Simulation summary

| formula | case | theory | remark | thermochemical threshold Eth(0 K) [eV] |
|---|---|---|---|---|
| the gas-phase dissociative ionization e⁻ + GaF2 → GaF + F⁺ + 2 e⁻ | - | PBE0-D3(BJ)//ωB97X-D3(BJ) | not checked against measurements | 20.31 |
| the gas-phase dissociative electron attachment e⁻ + NtBu → (CH3)2CN + CH3⁻ | parent molecule: tert-butylnitrene | PBE0-D3(BJ)//ωB97X-D3(BJ) | not checked against measurements | 0.87 |
| gas-phase DEA reaction e⁻ + LaCl → La + Cl⁻ | - | B2GP-PLYP-D3(BJ)//ωB97X-D3(BJ) | not checked against measurements; includes a large, rough spin-orbit shift; a ground state's spin is unsure; spin-contaminated; an atom's spin-orbit lowering may be too small | 1.66 |
| reaction LaOF(g) + e⁻ → LaO⁺(g) + F⁻(g) + e⁻ | - | r2SCAN-D4//ωB97X-D3(BJ) | not checked against measurements | 8.13 |
| reaction Ga(SiCl₃)Cl₂(g) + e⁻ → GaCl₂⁻(g) + SiCl₃⁺(g) + e⁻ | - | PBE0-D3(BJ)//ωB97X-D3(BJ) | not checked against measurements | 7.73 |
| reaction ReO₂Cl₃(g) + e⁻ → ReO₂Cl₂⁺(g) + Cl⁻(g) + e⁻ | - | ωB97M-V//ωB97X-D3(BJ) | not checked against measurements | 7.24 |
| gas-phase dissociative ionization e⁻ + SiEt(NMe2)3 → SiEt(NMe2)2 + NMe2⁺ + 2 e⁻ | - | r2SCAN-D4//ωB97X-D3(BJ) | not checked against measurements; a ground state's spin is unsure; the ion is taken intact, though it has a lower isomer | 12.37 |
| gas-phase dissociative electron attachment e⁻ + GeMe3Et → GeMe3⁻ + C2H5 | - | ωB97M-V//ωB97X-D3(BJ) | not checked against measurements | 2.05 |
| gas-phase dissociative electron attachment e⁻ + GeMe2Et → GeMe2⁻ + C2H5 | - | B2GP-PLYP-D3(BJ)//ωB97X-D3(BJ) | not checked against measurements | 1.41 |
| gas-phase ion-pair formation e⁻ + GeMeBr2 → GeMeBr⁺ + Br⁻ + e⁻ | - | PBE0-D3(BJ)//ωB97X-D3(BJ) | not checked against measurements | 7.48 |
| the gas-phase dissociative electron attachment e⁻ + FeH(CO)4 → Fe(CO)4 + H⁻ | - | PBE0-D3(BJ)//ωB97X-D3(BJ) | not checked against measurements; the double hybrid and the other functionals disagree; a ground state's spin is unsure | 1.88 |
| the gas-phase dissociative electron attachment e⁻ + RuBr4 → RuBr3⁻ + Br | - | r2SCAN-D4//ωB97X-D3(BJ) | not checked against measurements | -1.21 |
| gas-phase electron-impact dissociative ionization InOF + e⁻ → InO⁺ (weakly bound complex) + F + 2e⁻ | - | B2GP-PLYP-D3(BJ)//ωB97X-D3(BJ) | not checked against measurements | 12.87 |
| dissociative attachment process e + CCl₂BrI → I⁻ + CCl₂Br in the gas phase | - | r2SCAN-D4//ωB97X-D3(BJ) | not checked against measurements | -1.58 |
| reaction ScHCl₂(g) + e⁻ → ScHCl⁺(g) + Cl⁻(g) + e⁻ | - | B2GP-PLYP-D3(BJ)//ωB97X-D3(BJ) | not checked against measurements | 8.69 |
| the gas-phase dissociative ionization e⁻ + Ge2H6 → GeH2(GeH3) + H⁺ + 2 e⁻ | - | PBE0-D3(BJ)//ωB97X-D3(BJ) | not checked against measurements | 16.99 |
| LaCl(SH)⁻ formation by electron attachment to gas-phase LaCl₂(SH) with loss of a neutral chlorine atom | - | CCSD(T)//ωB97X-D3(BJ) | not checked against measurements | 3.86 |
| the gas-phase dissociative ionization e⁻ + HfCl2(OtBu) → HfCl2 + OtBu⁺ (rearranged) + 2 e⁻ | - | PBE0-D3(BJ)//ωB97X-D3(BJ) | not checked against measurements | 11.25 |
| gas-phase dissociative ionization e⁻ + MoEtCl3 → MoEtCl2 + Cl⁺ + 2 e⁻ | - | B2GP-PLYP-D3(BJ)//ωB97X-D3(BJ) | not checked against measurements | 16.76 |
| reaction MoO₂(OH)(g) + e⁻ → MoO(OH)⁺(g) + O⁻(g) + e⁻ | - | r2SCAN-D4//ωB97X-D3(BJ) | not checked against measurements | 13.11 |
| SnCl⁻ formation by electron attachment to gas-phase SnHCl with loss of a neutral hydrogen atom | - | B2GP-PLYP-D3(BJ)//ωB97X-D3(BJ) | not checked against measurements | 1.12 |
| gas-phase dissociative electron attachment e⁻ + SiF2(OMe) → SiF2 + OCH3⁻ | - | B2GP-PLYP-D3(BJ)//ωB97X-D3(BJ) | not checked against measurements | 1.42 |
| the gas-phase dissociative ionization e⁻ + TaF5(OH2) → TaF4(OH2) + F⁺ + 2 e⁻ | - | B2GP-PLYP-D3(BJ)//ωB97X-D3(BJ) | not checked against measurements | 23.66 |
| HNO⁻ formation by electron attachment to gas-phase H₂NO with loss of a neutral hydrogen atom | - | B2GP-PLYP-D3(BJ)//ωB97X-D3(BJ) | not checked against measurements | 2.31 |